Computed values

compound	system	method	remark	result
bare Mo(110)	reaction GaMe3 → C3H8Ga* + H* (by C-H scission; GaMe3 = trimethylgallium) at a full inhibitor layer of butanethiol (bound by BuSH → C4H9S* + ½ H2; 5.9 per nm²), less one molecule per cell,, 1.54 nm² cell	r2SCAN+rVV10	-	r‡(C–H) for the reacting atoms 1.38 Å; r‡(H–Mo) for the reacting atoms 1.91 Å; r‡(C–Mo) for the reacting atoms 2.21 Å
bare W(110)	reaction Hf(MeCp)2Me(OMe) → C14H19HfO* + H* (by C-H scission; Hf(MeCp)2Me(OMe) = methoxo(methyl)bis(methylcyclopentadienyl)hafnium) at a full inhibitor layer of acetic acid (bound by AcOH → C2H3O2* + ½ H2; 7.4 per nm²), less one molecule per cell,, 1.48 nm² cell	r2SCAN+rVV10	an unconfirmed saddle	r‡(C–H) for the reacting atoms 1.89 Å; r‡(H–W) for the reacting atoms 3.46 Å; r‡(C–W) for the reacting atoms 3.55 Å
pristine Cu(111)	reaction Ru(EtCp)2 → C14H17Ru* + H* (by C-H scission; Ru(EtCp)2 = bis(ethylcyclopentadienyl)ruthenium) at a full inhibitor layer of CF3COOH (bound by CF3COOH → C2O2F3* + ½ H2; 6.1 per nm²), less one molecule per cell,, A = 1.48 nm² per cell	r2SCAN+rVV10	-	r‡(C–H) for the reacting atoms 2.01 Å; r‡(H–Cu) for the reacting atoms 1.63 Å; r‡(C–Cu) for the reacting atoms 2.27 Å
pristine Ru(0001)	reaction Ru(chd)(CO)3 → C9H7O3Ru* + H* (by C-H scission; Ru(chd)(CO)3 = tricarbonyl(1,3-cyclohexadiene)ruthenium) at a full inhibitor layer of acetic acid (bound by AcOH → C2H3O2* + ½ H2; 7.6 per nm²), less one molecule per cell,, A = 1.57 nm² per cell	r2SCAN+rVV10	-	r‡(C–H) for the reacting atoms 1.91 Å; r‡(H–Ru) for the reacting atoms 1.75 Å; r‡(C–Ru) for the reacting atoms 4.34 Å
clean (001) surface of C54-type TiSi$_2$	reaction Hf(NMe2)4 → C8H23HfN4* + H* (by C-H scission; Hf(NMe2)4 = tetrakis(dimethylamido)hafnium) at a full inhibitor layer of aniline (bound by aniline → C6H6N* + H*; 4.5 per nm²), A = 1.57 nm² per cell	r2SCAN+rVV10	the inhibitors move aside, over an unknown barrier; the slab has a lower form	r‡(C–H) for the reacting atoms 1.85 Å; r‡(H–Ti) for the reacting atoms 1.89 Å; r‡(C–Si) for the reacting atoms 4.10 Å
bare WC(0001), ending in W	reaction Ru(EtCp)2 → C14H17Ru* + H* (by C-H scission; Ru(EtCp)2 = bis(ethylcyclopentadienyl)ruthenium) at a full inhibitor layer of aniline (bound by aniline → C6H6N* + ½ H2; 3.4 per nm²), 0.88 nm² cell	r2SCAN+rVV10	an unconfirmed saddle; other bonds change too	r‡(C–H) for the reacting atoms 1.59 Å; r‡(H–W) for the reacting atoms 1.85 Å; r‡(C–W) for the reacting atoms 2.50 Å
pristine Co(0001)	reaction CoCp2 → C10H9Co* + H* (by C-H scission; CoCp2 = bis(cyclopentadienyl)cobalt) at a full inhibitor layer of (dimethylamino)trimethylsilane (bound by SiMe3(NMe2) → SiC5H14N* + ½ H2; 2.0 per nm²), less one molecule per cell,, A = 1.47 nm² per cell	r2SCAN+rVV10	its electronic state is in doubt	r‡(C–H) for the reacting atoms 1.44 Å; r‡(H–Co) for the reacting atoms 1.55 Å; r‡(C–Co) for the reacting atoms 1.93 Å
clean (100)-oriented TiN surface	reaction Mo(PhEt)2 → C16H19Mo* + H* (by C-H scission, on the surface's metal atoms; Mo(PhEt)2 = bis(ethylbenzene)molybdenum) at a full inhibitor layer of pyridine (bound by pyridine → C5H4N* + ½ H2; 4.5 per nm²), less one molecule per cell,, A = 1.78 nm² per cell	r2SCAN+rVV10	an unconfirmed saddle	r‡(C–H) for the reacting atoms 1.60 Å; r‡(H–Ti) for the reacting atoms 2.38 Å; r‡(C–Ti) for the reacting atoms 2.41 Å